Computed values

r²SCAN predicts that a Zn atom (neighbours O at 1.98, 1.99, 2.02 and 2.09 Å; H at 1.77 Å; nearest metal In at 2.97 Å; 1.77 Å from the defect) at interstitial H (charge 0; as H on metal; nearest metals Zn at 1.8 Å, Ga at 2.1 Å, Ga at 2.4 Å, Ga at 2.6 Å and Ga at 3.3 Å) in melt-quenched amorphous InGaZnO4 (quench rate 3 K/ps) (remark: a learned potential made the glass; the structure isn't a minimum in HSE06; this form is never the stable one in HSE06) has a net s spin on the atom (in its PAW sphere) of -0.009 electrons, a net p spin on the atom (in its PAW sphere) of 0.000 electrons and a net d spin on the atom (in its PAW sphere) of 0.061 electrons.